1. Al6PAs3Sb2 (space group No. 25), neutral missing Sb atom (site 1 of 2), 24-atom cell, μ_i = μ_i(pure element): LDA E_f 3.04 eV
2. ScInN2 (space group P2/m), neutral Sc vacancy (site 2 of 2), 24-atom cell, from the pure elements: GGA-PBEsol E_f 9.10 eV
3. AlGa3In2N6 (space group No. 6), neutral Al on the Ga site (site 3 of 3), 24-atom cell, μ_i = μ_i(pure element): WC (remark: doubtful: it includes the strain energy of another functional's geometry) E_f -1.64 eV
4. MoTaSe4 (space group No. 187), neutral O at an interstitial site, 24-atom cell, μ_i = μ_i(pure element): r²SCAN (remark: doubtful: it includes the strain energy of another functional's geometry) E_f -0.87 eV